LiEuPSe4 (Ama2) by r2SCAN+rVV10 => spin contribution to the Eu magnetic moment 6.83 Bohr magnetons
hexagonal In2EuAs2 (#194) by HSE06 hybrid DFT => spin contribution to the Eu magnetic moment 6.93 Bohr magnetons
hexagonal MgEu9B20O41S2 (#176) by r2SCAN+rVV10 => spin contribution to the Eu magnetic moment 6.35 Bohr magnetons
orthorhombic ZnEu2BaO5 (#62) by BLYP => spin contribution to the Eu magnetic moment 6.04 Bohr magnetons
EuRu4Sb12 (Im-3) by r2SCAN+D3 => spin contribution to the Eu magnetic moment 6.86 Bohr magnetons
tetragonal EuLi2GeS4 (#121) by PBE0 => spin contribution to the Eu magnetic moment 6.92 Bohr magnetons
monoclinic europium orthophosphate (#14) by B3LYP => spin contribution to the Eu magnetic moment 5.92 Bohr magnetons
trigonal Zn2EuP2 (#164) by revPBE+D3 => spin contribution to the Eu magnetic moment 6.68 Bohr magnetons
orthorhombic W2BiEuO9 (#62) by RPBE => spin contribution to the Eu magnetic moment 6.05 Bohr magnetons
tetragonal ZnEu2Ge2OS6 (#113) by r2SCAN0 => spin contribution to the Eu magnetic moment 6.90 Bohr magnetons
Ba2EuSbO6 (Fm-3m) by revPBE+D3 => spin contribution to the Eu magnetic moment 5.93 Bohr magnetons
EuMg2Sb2 (P-3m1) by r2SCAN+D4 => spin contribution to the Eu magnetic moment 6.92 Bohr magnetons
Eu3S4 (I-43d) by GGA-PBEsol => spin contribution to the Eu magnetic moment 6.40 Bohr magnetons
monoclinic EuKGeS4 (#4) by GGA-PBEsol => spin contribution to the Eu magnetic moment 6.36 Bohr magnetons
monoclinic EuKSiS4 (#4) by vdW-DF2 => spin contribution to the Eu magnetic moment 6.42 Bohr magnetons
orthorhombic europic fluoride by PBE0 => spin contribution to the Eu magnetic moment 5.89 Bohr magnetons